Calculated properties

1. monolayer Sb2Te3 on Sb(01-12): r²SCAN+rVV10 with HSE06 band edges (remark: this method failed a lab check: a barrier's change between two contacts, against spectra) n-type Schottky barrier -0.159 eV, p-type Schottky barrier 0.893 eV
2. fcc Ni(111)/tetragonal CdZnTe2(100) [zincblende (110)] interface: r²SCAN+rVV10 with HSE06 band edges (remark: this method failed a lab check: a barrier's change between two metals on one substrate) n-type Schottky barrier 0.501 eV, p-type Schottky barrier 1.03 eV
3. a-Ga2Zr2O7/4H-SiC stack: r²SCAN with hybrid band edges (remark: a learned potential made the glass; this method failed a lab check: barrier for electrons) electron injection barrier 0.231 eV
4. fcc Ag(100)/cubic GaN(100) interface: r²SCAN+rVV10 with HSE06 band edges (remark: this method failed a lab check: a barrier's change between two metals on one substrate) n-type Schottky barrier 0.959 eV, p-type Schottky barrier 2.05 eV [observed: Ag on GaN: Schottky barrier for electrons 0.82 eV (n-type, I-V)]
5. cubic HfN(100)/chalcopyrite AgInTe2(001) interface: r²SCAN+rVV10 with HSE06 band edges (remark: this method failed a lab check: a barrier's change between two metals on one substrate) n-type Schottky barrier 0.755 eV, p-type Schottky barrier 0.0414 eV
6. fcc Al(100)/cubic MnO(100) interface: r²SCAN+rVV10 with HSE06 band edges (remark: this method failed a lab check: a barrier's change between two metals on one substrate) n-type Schottky barrier 1.16 eV, p-type Schottky barrier 1.85 eV
7. hexagonal Ti(0001)/monoclinic Al2O3(100) interface: r²SCAN+rVV10 with HSE06 band edges (remark: this method failed a lab check: a barrier's change between two metals on one substrate) n-type Schottky barrier 1.52 eV, p-type Schottky barrier 5.12 eV
8. Au(001)/M′-fergusonite-structured YTaO4(−111) interface: r²SCAN+rVV10 with HSE06 band edges n-type Schottky barrier 2.26 eV
9. Pd(111)/GeO2(0001) (quartz type) interface: r²SCAN+rVV10 with HSE06 band edges n-type Schottky barrier 0.674 eV
10. P-62m TaN(10-10) on R-3m Ba3P2O8(01-15): r²SCAN+rVV10 with HSE06 band edges (remark: this method failed a lab check: a barrier's change between two metals on one substrate) n-type Schottky barrier 2.60 eV, p-type Schottky barrier 4.45 eV
11. Fm-3m Al(110) on P2/c YTaO4(010), fit 2: r²SCAN+rVV10 with HSE06 band edges (remark: this method failed a lab check: a barrier's change between two metals on one substrate) n-type Schottky barrier 0.365 eV, p-type Schottky barrier 5.27 eV
12. fcc Al(111)/trigonal SrMg2As2(10-11) interface: r²SCAN+rVV10 with HSE06 band edges (remark: this method failed a lab check: a barrier's change between two metals on one substrate) n-type Schottky barrier 0.841 eV, p-type Schottky barrier 1.02 eV
13. bcc Mo(110)/ferroelectric orthorhombic ZrO2(100) interface, coincidence cell 3: r²SCAN+rVV10 with HSE06 band edges (remark: this method failed a lab check: a barrier's change between two metals on one substrate) n-type Schottky barrier 1.41 eV, p-type Schottky barrier 4.09 eV
14. fcc Pt(100)/chalcopyrite CuBS2(110) interface: r²SCAN+rVV10 with HSE06 band edges (remark: this method failed a lab check: a barrier's change between two metals on one substrate) n-type Schottky barrier 1.58 eV, p-type Schottky barrier 1.15 eV
15. V on InP(110): r²SCAN with HSE06 band edges (remark: this method failed a lab check: a barrier's change between two contacts on one III–V crystal; this method failed a lab check: a barrier's change between two nitrides or other such compounds on Si or Ge) n-type Schottky barrier 0.284 eV, p-type Schottky barrier 1.05 eV
16. orthorhombic PtGe(011)/orthorhombic BeSiN2(100) interface: r²SCAN+rVV10 with HSE06 band edges (remark: this method failed a lab check: a barrier's change between two metals on one substrate) n-type Schottky barrier 3.77 eV, p-type Schottky barrier 2.73 eV